First-principles data

| Crystal | Space group | System | Method | Result |
|---|---|---|---|---|
| ordered Sn0.25Ge0.75O2 | No. 71 | - | rigid-ion Morse (force field) | volume 10.0 Å³/atom |
| SnGePCl | - | sheet, +1.5% biaxial strain in its plane | LAK | electron effective mass 0.27 m_0 |